DFT (PBEsol) gives Bi diffusion along the Σ5 (310)[001] symmetric tilt grain boundary in fcc Cu (remark: the same calculation in r2SCAN missed its lab check; may depend on the cell's width) a barrier to bismuth migration by an interstitial or interstitialcy mechanism along [001] of 1.33 eV and a barrier to bismuth migration by an interstitial or interstitialcy mechanism along [13̄0] of 1.55 eV.